When BaZn$_4$Sn$_3$ [P4/mmm, tetragonal] is calculated with r2SCAN, the average net Bader charge per Ba atom is 1.26 e, the average net Bader charge per Zn atom is 0.02 e and the average net Bader charge per Sn atom is -0.44 e.
We ran r2SCAN on Sc2NiPtAs2 [Pm] and found that its average volume per atom is 17.8 Å³ per atom.
When C$_{15}$H$_{22}$O [P2$_1$, monoclinic] is calculated with r2SCAN+rVV10, the elastic stiffness constant C$_{44}$ is 5.1 GPa, the elastic stiffness constant C$_{55}$ is 3.5 GPa, the elastic stiffness constant C$_{66}$ is 5.4 GPa, the elastic stiffness constant C$_{15}$ is 1.0 GPa, the elastic stiffness constant C$_{25}$ is -0.6 GPa and the elastic stiffness constant C$_{35}$ is -2.2 GPa.
We ran r2SCAN on ordered La$_2$Ge$_{0.5}$Si$_{0.5}$ [Pmmn, orthorhombic] and found that its PDOS(E$_F$) of lanthanum 5d orbitals per eV per atom of La is 0.83, its PDOS(E$_F$) of lanthanum 4f orbitals per eV per atom of La is 0.11, its PDOS(E$_F$) of germanium 4s orbitals per eV per atom of Ge is 0.017, its PDOS(E$_F$) of germanium 4p orbitals per eV per atom of Ge is 0.24 and its PDOS(E$_F$) of silicon 3p orbitals per eV per atom of Si is 0.18.
When Ba$_2$Pu$_3$O$_8$ [C2/m, monoclinic] is calculated with r2SCAN, the hole effective mass along the b axis is 1.2 m_e and the m* of holes at 3° from the c-axis is 13 m_e.
We ran r2SCAN on Cs$_2$AgPu$_3$O$_{12}$ [R-3m, rhombohedral] and found that its magnetization is 0.036 T.
We ran r2SCAN on Ti$_2$CrRu [P4/mmm, tetragonal] and found that its reflectance (λ = 450 nm) is 57 %, its reflectance (λ = 550 nm) is 56 %, its reflectance (λ = 633 nm) is 54 % and its reflectance (λ = 650 nm) is 53 %.
When Zr4BiAs2P [P-6m2] is calculated with r2SCAN, the elastic stiffness constant C$_{11}$ is 178 GPa, the elastic stiffness constant C$_{12}$ is 78.2 GPa, the elastic stiffness constant C$_{13}$ is 90.8 GPa, the elastic stiffness constant C$_{33}$ is 198 GPa and the elastic stiffness constant C$_{44}$ is 105 GPa.
When iridium-193 Mössbauer spectra of Sr$_2$NiIr$_2$ [Immm, orthorhombic] is calculated with r2SCAN, the isomeric shift of iridium referred to Ir metal is 2.25 mm/s.
We ran r2SCAN+rVV10 on Nb$_3$TeI$_4$Cl$_3$ [P3m1, trigonal] and found that its electric field gradient (EFG) V$_{zz}$ at chlorine nuclei is -5.22 ×10²¹ V/m², its η$_Q$(Cl) is 0.08, its magnitude of e²qQ/h at the Cl site is 10.3 MHz and its frequency of the uppermost Cl NQR line is 5.17 MHz.
When Ti$_4$C$_2$SbP [P-6m2, hexagonal] is calculated with r2SCAN, the shear modulus μ is 94.1 GPa, the E is 238 GPa, the Poisson's ratio σ is 0.26, the mass per unit volume is 5.57 g/cm^3, the K is 166 GPa and the universal anisotropy factor A$_U$ is 0.34.
We ran r2SCAN on MnCuAu$_2$ [P4/mmm, tetragonal] and found that its average Bader volume of Mn is 10.8 Å^3, its average Bader volume of Cu is 11.4 Å^3 and its average Bader volume of Au is 19.9 Å^3.